According to r2SCAN, a (11-20) slab of Ag2AuPt (R-3m) (5.6 Å thick) has a WF of 4.50 eV.

According to HSE06, the (11-20) surface of Co4ZnGa3 (R-3m) (4.0 Å film) (remark: doubtful: the cells may be in different spin or electronic states, so their differences needn't come from the stated change) has a WF of 4.36 eV.

At the LDA level, a two-dimensional structure of VHfS2Te2 (P2/m) (2L) shows a WF of 5.30 eV.

According to LDA+U+SOC, a two-dimensional structure of NdTe3 (Cmcm) (layer count 1) has a WF of 5.23 eV.